First-principles data

| compound | space group | case | method | remark | result | experimental value |
|---|---|---|---|---|---|---|
| monoclinic TaSnS₄ | C2/m | - | rVV10 | - | lattice constant a 23.67 Å; lattice constant b 3.609 Å; lattice constant c 6.618 Å; density 5.221 g/cm³; mean distance to the nearest neighbour 2.509 Å; β of the conventional cell 105.7 ° | - |
| beta-Cu₃V₂O₈ | - | Si_V, 1/4 substitution | r²SCAN | not the ground state | lattice constant a 6.145 Å; lattice constant b 7.839 Å; lattice constant c 6.429 Å; mean distance from the doped site to its 4 nearest neighbours 1.646 Å; change in volume per atom -2.356 % | - |
| tetragonal HfTe | P4/nmm | - | r²SCAN+D3(BJ) | - | lattice constant a 3.702 Å; lattice constant c 7.191 Å | - |
| trigonal CdHgZnTe₃ | P3m1 | In_Zn (site 2 of 2), 1/8 substitution | r²SCAN | - | lattice constant a 4.572 Å; lattice constant c 22.27 Å; mean distance from the doped site to its 4 nearest neighbours 2.902 Å; change in volume per atom 1.682 % | - |
| rhombohedral Mg₂Cd₄Zn₂PTe₇ | R3m | middle dopant–dopant configuration | r²SCAN | - | lattice constant a 8.874 Å; lattice constant c 44.60 Å; shortest distance between the two P atoms 6.098 Å | - |
| Sr2Pd4As3 | I-4m2 | - | r²SCAN | - | lattice constant a 4.325 Å; lattice constant c 20.04 Å | - |
| trigonal NaLiSiH₆ | P312 | - | r²SCAN | - | lattice constant a 4.654 Å; lattice constant c 4.668 Å | - |
| rhombohedral Au₈AgZn₆ | R3̄ | - | r²SCAN | - | lattice constant a 7.528 Å; lattice constant c 15.84 Å; density 13.30 g/cm³; mean distance to the nearest neighbour 2.613 Å; shortest distance between two atoms 2.594 Å | - |
| tetragonal Zr₂RuPt₃Si₄ | P4̄m2 | - | r²SCAN | - | lattice constant a 3.914 Å; lattice constant c 10.43 Å | - |
| tetragonal Ni₂GaSi | P4/mmm | - | r²SCAN | - | lattice constant a 2.787 Å; lattice constant c 5.870 Å; density 7.837 g/cm³; mean distance to the nearest neighbour 2.411 Å; shortest distance between two atoms 2.360 Å | - |
| monoclinic NbMo₃S₃Se₅ | Cm | N_S (next to 2 Mo and 1 Nb), 1/6 substitution | r²SCAN+D3(BJ) | - | lattice constant a 26.18 Å; lattice constant b 3.284 Å; lattice constant c 5.664 Å; mean distance from the doped site to its 3 nearest neighbours 1.984 Å; change in volume per atom 0.035 % | - |
| cubic Sr₂FeNbO₆ | Fm3̄m | Zn_Fe, 1/4 substitution | r²SCAN | not the ground state | lattice constant a 7.941 Å; mean distance from the doped site to its 6 nearest neighbours 2.040 Å; change in volume per atom -0.462 % | - |
| orthorhombic MgCu₂SiSe₄ | Pmn2₁ | Pd_Cu, 1/8 substitution | r²SCAN | - | lattice constant a 7.910 Å; lattice constant b 6.843 Å; lattice constant c 6.539 Å; mean distance from the doped site to its 4 nearest neighbours 2.551 Å; change in volume per atom 0.699 % | - |
| HfTi3Mo4C8 | P-1 | - | r²SCAN | - | lattice constant a 5.336 Å; lattice constant b 5.387 Å; lattice constant c 6.167 Å | - |
| Zr3FeAl3Si2 | P-62m | Hf substituting for Zr, 11.1% Hf | r²SCAN | - | lattice constant a 6.595 Å; lattice constant c 3.923 Å; mean distance from the doped site to its 11 nearest neighbours 2.917 Å; change in volume per atom -0.280 % | - |
| PtCu3Zn4 | Pmma | - | r²SCAN | - | lattice constant a 8.608 Å; lattice constant b 5.410 Å; lattice constant c 4.461 Å | - |
| cubic CrCo₃ | Pm3̄m | Nb_Cr, 1/8 substitution | GGA-PBEsol | - | lattice constant a 3.460 Å; mean distance from the doped site to its 12 nearest neighbours 2.516 Å; change in volume per atom 1.358 % | - |
| La | - | (0001) film, ≈15-Å-thick layer | GGA-PBEsol | - | lattice constant a 3.658 Å; mean distance to the nearest neighbour 3.605 Å; height between the outermost atoms 11.88 Å | - |
| rhombohedral HfNb₃WC₅ | R3m | Ti_Hf, 1/4 substitution | r²SCAN | - | lattice constant a 3.165 Å; lattice constant c 38.73 Å; mean distance from the doped site to its 6 nearest neighbours 2.237 Å; change in volume per atom -0.765 % | - |
| tetragonal Sc₂SiO₅ | I4₁/amd | - | r²SCAN | - | lattice constant a 5.598 Å; lattice constant c 12.74 Å; density 3.293 g/cm³; mean distance to the nearest neighbour 1.818 Å; mean distance from Si to its 4 nearest neighbours 1.638 Å | Sc2SiO5 (C2/c): density 3.49 g/cm³ |
| monoclinic MgCu₂P₂O₈ | C2 | - | r²SCAN | - | lattice constant a 5.510 Å; lattice constant b 9.499 Å; lattice constant c 6.058 Å | - |
| triclinic NbTa₄Mo | P1̄ | - | r²SCAN | - | lattice constant a 4.613 Å; lattice constant b 5.434 Å; lattice constant c 5.442 Å; density 14.34 g/cm³; mean distance to the nearest neighbour 2.782 Å; mean distance from Nb to its 8 nearest neighbours 2.842 Å | - |
| monoclinic CdZnIn₄O₈ | C2/m | - | r²SCAN | - | lattice constant a 11.01 Å; lattice constant b 6.450 Å; lattice constant c 6.330 Å | - |
| 3R β-CuCNS | R3m | Al_C, 1/13 substitution | r²SCAN | - | lattice constant a 3.800 Å; lattice constant c 16.45 Å; mean distance from the doped site to its nearest neighbour 1.723 Å; change in volume per atom 1.183 % | - |
| monoclinic Fe₅Ge₃ | C2/c | Mo_Fe (site 1 of 3), 1/20 substitution | r²SCAN | - | lattice constant a 10.90 Å; lattice constant b 6.930 Å; lattice constant c 6.432 Å; mean distance from the doped site to its 12 nearest neighbours 2.666 Å; change in volume per atom 1.258 % | - |
| cubic ScFe₄Ga | F4̄3m | Cu_Fe, 1/16 substitution | r²SCAN | - | lattice constant a 6.918 Å; mean distance from the doped site to its 6 nearest neighbours 2.484 Å; change in volume per atom -0.115 % | - |
| hexagonal DyRu₃B₂ | P6/mmm | C_B, 1/12 substitution | GGA-PBEsol | - | lattice constant a 5.449 Å; lattice constant c 2.969 Å; mean distance from the doped site to its 6 nearest neighbours 2.113 Å; change in volume per atom -0.323 % | - |
| beta-TaNO | P21/c | Sc substituting for Ta, 1 in 8 | r²SCAN | - | lattice constant a 5.031 Å; lattice constant b 5.119 Å; lattice constant c 5.114 Å; mean distance from the doped site to its 7 nearest neighbours 2.198 Å; change in volume per atom 1.112 % | - |
| Y2Mo2O7 | Fd-3m | Lu substituting for Y, 1 in 8 | r²SCAN | - | lattice constant a 10.26 Å; mean distance from the doped site to its 8 nearest neighbours 2.382 Å; change in volume per atom -0.341 % | - |
| Nb₂AlC MAX phase | - | Br_C, 1/8 substitution | r²SCAN | - | lattice constant a 3.117 Å; lattice constant c 14.29 Å; mean distance from the doped site to its 6 nearest neighbours 2.482 Å; change in volume per atom 3.237 % | - |
| hexagonal Hf₅In | P6̄2m | Zr_Hf (next to 10 Hf and 2 In), 1/30 substitution | r²SCAN | - | lattice constant a 5.485 Å; lattice constant c 5.087 Å; mean distance from the doped site to its 12 nearest neighbours 3.158 Å; change in volume per atom 0.164 % | - |
| tetragonal In₅N₂P₂Sb | I4̄m2 | - | r²SCAN | - | lattice constant a 3.957 Å; lattice constant c 29.09 Å | - |